Calculated properties

1. Cl-modified (100) Si (2×1 reconstruction, starting termination of 1 OH + 1 H per dimer, OH on one side of the row only, 2.5 Cl-for-OH substitutions per nm²), recoil ejection of Cl from the surface, Cl knocked outward at 0° to the surface normal, starting 0.16 Å below the highest atom, 1 Cl-Si bond to the substrate, 1.18 nm² supercell at 0 K: r²SCAN molecular dynamics (remark: this method missed its lab check on differences between elements' cohesive energies; from the kinematics of one elastic head-on hit from behind, so not a sputtering threshold) minimum He ion energy to give the threshold recoil 13.6 eV, minimum Ne ion energy to give the threshold recoil 5.37 eV, minimum Ar ion energy to give the threshold recoil 4.98 eV, minimum Kr ion energy to give the threshold recoil 5.94 eV, minimum Xe ion energy to give the threshold recoil 7.41 eV, minimum electron energy to give the threshold recoil 74.7 keV